Relaxed structures from a DFT study of an O vacancy near the interface of HfO2 on GaN(0001)

They can include metastable forms and reference structures, such as a clean host or a free molecule. Learned potentials proposed many of the starting structures, and made any amorphous part.

A reaction's end (Ga75H5Hf36N75O72, charge +1), relaxed in HSE06:
263
Lattice="11.4785 0 0 -0.4415 11.47 0 0.3635 -0.1144 23.3649" pbc="T T T"
N 6.716 0.421 0.084
N 8.948 2.6 0.086
N 5.774 3.387 0.077
N 2.571 3.971 0.122
N 4.878 6.397 0.118
N 1.847 7.025 0.122
N 10.251 7.866 0.083
N 0.988 10.254 0.106
N 0.57 1.591 0.18
N 10.974 4.717 0.153
N 6.999 8.629 0.198
N 4.148 9.338 0.163
N 8.008 5.633 0.27
N 9.326 10.925 0.325
N 3.667 0.977 0.364
Ga 4.365 4.566 0.73
Ga 0.555 8.424 0.692
Ga 8.839 9.074 0.727
Ga 8.485 0.845 0.791
Ga 10.731 2.91 0.831
Ga 7.547 3.783 0.787
Ga 1.261 5.264 0.794
Ga 9.838 6.107 0.827
Ga 5.825 10.096 0.845
Ga 2.784 10.6 0.765
Ga 5.386 1.634 0.872
Ga 2.245 2.196 0.907
Ga 3.534 7.602 0.902
Ga 6.638 6.834 0.965
Ga -0.338 11.388 0.99
N 4.443 4.578 2.719
N 0.512 8.392 2.697
N 8.878 9.133 2.717
N 8.466 0.761 2.751
N 5.378 1.543 2.8
N 2.267 2.256 2.835
N 10.677 3.001 2.792
N 7.573 3.815 2.754
N 1.356 5.319 2.757
N 9.776 6.101 2.777
N 3.575 7.625 2.818
N 5.818 9.973 2.781
N 2.73 10.665 2.751
N 6.662 6.855 2.852
N -0.375 11.414 2.882
Ga 6.71 0.274 3.427
Ga 3.609 0.978 3.409
Ga 8.901 2.534 3.414
Ga 5.795 3.336 3.399
Ga 2.693 4.061 3.405
Ga 11.085 4.801 3.412
Ga 8.024 5.585 3.435
Ga 4.882 6.335 3.436
Ga 1.791 7.105 3.402
Ga 10.225 7.893 3.382
Ga 7.129 8.667 3.412
Ga 4.051 9.419 3.412
Ga 0.98 10.136 3.423
Ga 9.308 10.912 3.412
Ga 0.503 1.747 3.469
N 5.805 3.311 5.35
N 6.702 0.237 5.365
N 3.603 0.989 5.356
N 0.498 1.761 5.404
N 8.899 2.527 5.374
N 2.706 4.065 5.362
N 11.091 4.818 5.374
N 8.013 5.593 5.381
N 4.91 6.355 5.376
N 1.812 7.112 5.362
N 10.216 7.886 5.35
N 7.13 8.65 5.363
N 4.047 9.405 5.362
N 0.955 10.158 5.375
N 9.325 10.926 5.363
Ga 8.463 0.738 6.013
Ga 5.373 1.512 5.969
Ga 2.277 2.269 5.982
Ga 10.66 3.042 6.033
Ga 7.575 3.805 5.998
Ga 4.475 4.572 5.993
Ga 1.376 5.332 6.008
Ga 9.781 6.106 6.01
Ga 6.679 6.871 6.007
Ga 3.58 7.629 6
Ga 0.493 8.382 6.016
Ga 8.892 9.15 6.02
Ga 5.809 9.921 6.002
Ga 2.722 10.676 5.998
Ga 11.095 11.435 5.996
N 11.537 -0.016 7.948
N 5.385 1.496 7.908
N 2.281 2.27 7.927
N 7.586 3.8 7.949
N 4.489 4.572 7.935
N 5.804 9.912 7.949
N 2.718 10.678 7.943
N 8.468 0.725 7.965
N 10.671 3.047 8.006
N 1.38 5.334 7.974
N 9.776 6.104 7.973
N 6.677 6.875 7.966
N 3.579 7.628 7.961
N 0.486 8.384 7.974
N 8.892 9.156 7.977
Ga 3.621 1.002 8.535
Ga 5.808 3.275 8.533
Ga 2.728 4.049 8.543
Ga 6.692 0.217 8.581
Ga 0.533 1.751 8.591
Ga 8.893 2.506 8.581
Ga 11.094 4.848 8.634
Ga 8.003 5.597 8.582
Ga 4.906 6.357 8.591
Ga 1.818 7.122 8.603
Ga 10.196 7.883 8.642
Ga 7.127 8.662 8.631
Ga 4.044 9.411 8.592
Ga 0.941 10.184 8.561
Ga 9.355 10.929 8.634
N 6.702 0.202 10.527
N 3.645 1.011 10.461
N 5.816 3.255 10.46
N 2.763 4.04 10.481
N 7.979 5.589 10.534
N 4.03 9.418 10.55
N 0.937 10.2 10.497
N 0.567 1.766 10.568
N 8.893 2.486 10.555
N 11.103 4.858 10.647
N 4.88 6.357 10.559
N 1.798 7.12 10.588
N 10.188 7.883 10.601
N 7.116 8.677 10.584
N 9.381 10.937 10.599
Ga 7.549 3.787 11.05
Ga 2.371 2.27 11.12
Ga 10.675 3.03 11.066
Ga 4.527 4.53 11.109
Ga 1.465 5.282 11.127
Ga 6.667 6.894 11.141
Ga 0.468 8.452 11.115
Ga 2.707 10.721 11.078
Ga 11.581 -0.019 11.247
Ga 8.444 0.67 11.157
Ga 5.399 1.491 11.156
Ga 3.565 7.657 11.181
Ga 9.702 6.124 11.291
Ga 8.879 9.161 11.334
Ga 5.774 9.94 11.258
O 10.601 2.794 12.921
O 7.516 3.685 12.925
O 4.8 4.232 12.941
O 2.05 5.271 12.945
H 8.849 9.256 12.892
O 2.502 11.034 12.863
O 5.38 1.27 12.962
O 2.505 2.399 13.022
O 6.405 6.89 12.989
O 0.638 8.634 12.991
O 0.338 0.087 13.126
O 8.316 0.613 13.085
O 9.268 6.243 13.07
O 3.395 7.862 13.073
O 5.657 9.921 13.124
Hf 8.818 2.472 13.889
Hf 1.54 7.055 13.888
Hf 0.698 1.932 13.976
Hf 6.43 5.099 14.083
Hf 3.925 0.827 14.156
Hf 5.135 8.032 14.177
Hf 3.335 4.343 14.319
Hf 1.227 10.206 14.33
O 4.709 6.034 14.626
Hf 6.877 11.08 14.592
O 11.445 6.002 14.698
Hf 9.433 6.188 15.001
O 6.795 9.009 14.996
O 9.006 4.098 15.052
O 1.885 0.823 15.16
O 1.487 3.412 15.207
O 3.086 10.461 15.162
O 10.463 1.833 15.362
O 3.986 2.527 15.448
O 2.429 5.916 15.416
O 5.578 0.376 15.548
O 7.742 1.714 15.496
O 1.447 8.297 15.47
O 7.438 6.285 15.568
O 6.02 4.091 15.79
O -0.147 10.176 15.803
O 8.524 10.731 15.883
O 4.264 8.372 16.115
O 9.681 7.944 16.24
Hf 0.703 4.957 16.326
Hf 10.707 0.182 16.672
Hf 6.033 2.215 16.687
Hf 7.82 8.864 16.67
Hf 4.185 10.385 16.848
Hf 9.385 3.146 16.892
O 9.995 5.29 16.865
Hf 2.526 2.205 17.007
Hf 2.991 7.098 17.012
Hf -0.009 8.572 17.152
O 6.213 10.146 17.169
O 2.438 4.349 17.36
Hf 6.667 5.449 17.404
O 4.626 5.853 17.35
O 0.83 6.608 17.472
O 0.849 1.219 17.562
O 7.553 3.453 17.574
O 11.373 3.628 17.63
O 3.54 0.509 17.707
O 6.867 7.489 17.887
O 2.058 8.915 17.863
O 9.808 1.449 18.032
O 4.418 2.804 18.103
O 10.591 10.184 18.178
O 6.108 0.908 18.359
O 8.155 9.536 18.704
Hf 3.836 4.662 18.809
O 8.403 5.831 18.832
Hf 10.355 5.612 18.873
O 4.398 9.847 18.867
O 10.631 7.622 19.114
Hf 11.526 2.266 19.197
O 5.87 4.816 19.246
O 3.14 6.775 19.209
Hf 6.356 10.56 19.178
O 2.122 2.815 19.365
Hf 4.323 1.117 19.619
O 10.064 3.718 19.656
Hf 7.794 7.576 19.732
Hf 2.807 8.947 19.674
Hf 9.637 10.456 19.943
O 11.386 0.555 20.309
O 2.316 10.727 20.34
O 8.344 0.133 20.437
O 6.315 8.874 20.463
O 5.531 2.483 20.704
O 5.702 0.047 20.75
O 1.322 5.169 20.887
O 1.442 7.962 20.93
O 9.04 8.668 20.939
O 3.89 4.689 20.953
O 10.053 5.893 21.069
Hf 6.159 4.368 21.162
O 6.827 6.443 21.202
H 3.994 7.986 21.192
O 11.132 9.852 21.246
O 2.932 1.471 21.332
O 11.666 2.847 21.292
O 7.926 3.388 21.273
Hf 10.872 7.811 21.266
Hf 2.659 6.416 21.398
Hf 7.09 1.32 21.498
Hf 2.126 3.325 21.463
Hf 1.419 -0.059 21.619
Hf 9.994 3.92 21.689
Hf 5.824 8.027 22.173
H 8.272 5.757 22.646
H 3.972 0.969 22.713
H 9.797 10.813 22.681

A reaction's end (Ga75H5Hf36N75O72, charge +1), relaxed in HSE06:
263
Lattice="11.4785 0 0 -0.4415 11.47 0 0.3635 -0.1144 23.3649" pbc="T T T"
N 6.708 0.429 0.079
N 8.949 2.606 0.105
N 5.771 3.4 0.076
N 2.56 3.992 0.106
N 4.889 6.388 0.122
N 1.819 7.035 0.122
N 10.236 7.873 0.09
N 0.964 10.27 0.139
N 0.555 1.593 0.2
N 10.968 4.724 0.152
N 6.937 8.622 0.17
N 4.044 9.434 0.229
N 7.999 5.643 0.278
N 9.298 10.927 0.314
N 3.642 1.014 0.388
Ga 4.362 4.571 0.725
Ga 0.536 8.435 0.711
Ga 8.794 9.075 0.697
Ga 8.474 0.858 0.8
Ga 10.727 2.92 0.843
Ga 7.542 3.794 0.789
Ga 1.247 5.27 0.788
Ga 9.825 6.107 0.827
Ga 5.836 10.101 0.787
Ga 5.378 1.652 0.862
Ga 2.217 2.237 0.912
Ga 3.525 7.587 0.851
Ga 2.676 10.707 0.899
Ga 6.621 6.852 0.973
Ga -0.382 11.401 0.995
N 4.428 4.588 2.719
N 0.494 8.407 2.707
N 8.854 9.143 2.7
N 5.785 9.982 2.741
N 8.446 0.77 2.754
N 5.362 1.557 2.795
N 2.248 2.276 2.842
N 10.664 3.014 2.802
N 7.561 3.825 2.756
N 1.344 5.334 2.753
N 9.763 6.11 2.777
N 3.566 7.647 2.776
N 2.698 10.694 2.821
N 6.65 6.865 2.858
N 11.077 11.425 2.889
Ga 6.685 0.278 3.415
Ga 3.596 1.018 3.434
Ga 8.886 2.544 3.417
Ga 5.784 3.35 3.398
Ga 2.679 4.079 3.409
Ga 11.074 4.815 3.416
Ga 8.01 5.595 3.436
Ga 4.866 6.349 3.425
Ga 1.783 7.12 3.391
Ga 10.201 7.903 3.378
Ga 7.105 8.682 3.401
Ga 4.038 9.428 3.417
Ga 9.283 10.917 3.414
Ga 0.486 1.758 3.476
Ga 0.939 10.148 3.454
N 5.794 3.321 5.349
N 10.202 7.896 5.346
N 6.686 0.244 5.356
N 3.592 1.005 5.372
N 0.486 1.769 5.41
N 8.887 2.535 5.375
N 2.694 4.077 5.364
N 11.081 4.828 5.376
N 8.001 5.603 5.381
N 4.894 6.366 5.367
N 1.804 7.124 5.353
N 7.114 8.662 5.354
N 4.034 9.414 5.361
N 0.936 10.168 5.394
N 9.309 10.933 5.364
Ga 11.518 -0.024 6.005
Ga 8.447 0.745 6.01
Ga 5.365 1.523 5.973
Ga 2.263 2.283 5.992
Ga 10.648 3.052 6.035
Ga 7.563 3.814 5.998
Ga 4.464 4.583 5.992
Ga 1.366 5.344 6.008
Ga 9.769 6.115 6.01
Ga 6.665 6.882 6
Ga 3.568 7.637 6.003
Ga 0.48 8.387 6.019
Ga 8.877 9.157 6.019
Ga 5.796 9.931 6.003
Ga 2.709 10.687 6.001
N 5.378 1.502 7.909
N 2.273 2.279 7.933
N 7.577 3.807 7.947
N 4.482 4.579 7.933
N 5.794 9.919 7.947
N 2.71 10.686 7.945
N 11.528 -0.009 7.953
N 8.458 0.731 7.962
N 10.663 3.054 8.005
N 1.373 5.342 7.973
N 9.769 6.11 7.972
N 6.667 6.882 7.96
N 3.57 7.634 7.96
N 0.479 8.389 7.974
N 8.883 9.161 7.974
Ga 3.614 1.01 8.539
Ga 5.8 3.281 8.535
Ga 2.721 4.058 8.546
Ga 6.683 0.224 8.582
Ga 0.525 1.758 8.595
Ga 8.886 2.512 8.579
Ga 11.088 4.854 8.635
Ga 7.995 5.603 8.578
Ga 4.899 6.362 8.591
Ga 1.811 7.127 8.607
Ga 10.188 7.889 8.641
Ga 7.118 8.667 8.629
Ga 4.036 9.417 8.592
Ga 0.933 10.189 8.563
Ga 9.345 10.933 8.632
N 6.695 0.205 10.526
N 3.642 1.017 10.463
N 5.812 3.258 10.461
N 2.76 4.045 10.483
N 7.976 5.593 10.529
N 4.025 9.421 10.546
N 0.933 10.202 10.498
N 0.564 1.77 10.568
N 8.891 2.489 10.551
N 11.102 4.86 10.645
N 4.876 6.36 10.557
N 1.795 7.122 10.589
N 10.185 7.887 10.599
N 7.111 8.679 10.581
N 9.376 10.938 10.594
Ga 7.547 3.789 11.046
Ga 8.441 0.672 11.148
Ga 2.367 2.275 11.124
Ga 10.672 3.032 11.071
Ga 4.523 4.532 11.113
Ga 1.463 5.285 11.133
Ga 6.665 6.896 11.138
Ga 0.465 8.453 11.117
Ga 2.704 10.726 11.076
Ga 11.576 -0.014 11.246
Ga 5.395 1.494 11.165
Ga 3.563 7.66 11.181
Ga 9.703 6.125 11.285
Ga 8.874 9.164 11.331
Ga 5.768 9.942 11.256
O 10.605 2.789 12.923
O 7.52 3.68 12.918
O 4.799 4.219 12.941
H 8.848 9.255 12.888
O 2.509 11.036 12.861
O 5.38 1.265 12.97
O 2.503 2.409 13.025
O 2.057 5.271 12.951
O 6.408 6.879 12.984
O 0.646 8.627 12.991
O 0.339 0.091 13.12
O 8.322 0.605 13.068
O 9.287 6.232 13.064
O 3.401 7.858 13.073
O 5.648 9.919 13.118
Hf 8.816 2.464 13.885
Hf 1.554 7.054 13.896
Hf 0.707 1.934 13.984
Hf 6.436 5.086 14.085
Hf 3.929 0.817 14.173
Hf 5.146 8.023 14.173
Hf 3.343 4.336 14.326
Hf 1.232 10.209 14.318
O 4.712 6.02 14.622
Hf 6.88 11.084 14.576
O 11.466 5.988 14.697
Hf 9.451 6.168 14.993
O 6.814 9.004 14.966
O 1.889 0.803 15.142
O 9 4.082 15.052
O 1.498 3.405 15.23
O 3.089 10.441 15.161
O 10.468 1.836 15.37
O 2.436 5.921 15.434
O 7.73 1.682 15.464
O 3.991 2.521 15.459
O 7.455 6.273 15.544
O 1.441 8.291 15.481
O 5.579 0.354 15.554
O 6.042 4.076 15.789
O 11.328 10.168 15.781
O 8.54 10.731 15.864
O 4.288 8.353 16.113
O 9.716 7.934 16.213
Hf 0.726 4.963 16.334
Hf 7.859 8.857 16.622
Hf 10.724 0.177 16.667
Hf 6.039 2.197 16.695
O 10.023 5.259 16.846
Hf 4.199 10.364 16.845
Hf 9.416 3.141 16.891
Hf 3.025 7.09 17.038
Hf 2.549 2.215 17.054
Hf 0.023 8.58 17.127
O 6.236 10.101 17.161
O 2.466 4.376 17.383
Hf 6.717 5.422 17.403
O 4.686 5.856 17.352
O 0.855 1.216 17.541
O 0.774 6.597 17.54
O 7.578 3.407 17.557
O 3.551 0.489 17.702
O 11.408 3.645 17.665
O 6.989 7.455 17.857
O 2.107 8.868 17.88
O 9.83 1.435 18.033
O 4.438 2.789 18.11
O 10.673 10.182 18.178
O 6.133 0.875 18.354
O 8.242 9.533 18.659
Hf 3.876 4.684 18.816
O 8.46 5.732 18.81
Hf 10.434 5.56 18.865
O 4.419 9.887 18.867
O 10.399 7.603 19.139
Hf 11.546 2.241 19.197
O 5.914 4.762 19.225
O 3.207 6.767 19.185
Hf 6.41 10.514 19.156
O 2.146 2.709 19.318
Hf 4.352 1.033 19.611
Hf 8.024 7.553 19.631
O 10.079 3.681 19.659
Hf 2.893 8.907 19.72
Hf 9.692 10.437 19.941
O 11.407 0.554 20.34
O 6.415 8.777 20.342
O 8.39 0.094 20.419
O 2.388 10.69 20.402
O 5.568 2.409 20.697
O 1.478 5.127 20.707
O 5.755 -0.027 20.754
O 1.44 7.892 20.896
O 3.981 4.656 20.966
O 9.066 8.713 21.008
Hf 6.186 4.286 21.131
O 10.13 5.858 21.074
O 6.966 6.351 21.138
O 11.214 9.831 21.216
O 2.962 1.459 21.332
O 0.235 2.869 21.292
O 7.959 3.312 21.269
Hf 10.884 7.804 21.297
Hf 2.179 3.336 21.414
Hf 2.737 6.437 21.432
Hf 7.132 1.264 21.476
Hf 1.453 -0.061 21.625
Hf 10.012 3.892 21.686
Hf 5.913 7.808 21.955
H 4.141 9.379 22.597
H 3.93 0.979 22.734
H 8.261 5.751 22.651
H 9.763 10.841 22.67
